Computed values

Compound; Space group; Method; D(E) averaged from about 0.2 eV below to about 0.2 eV above EF [states/eV per atom]
ThCr2Si2-type BaRu2As2; -; PBEsol; 0.354
AuPd2InSn2; P-3m1; r2SCAN+SOC; 0.388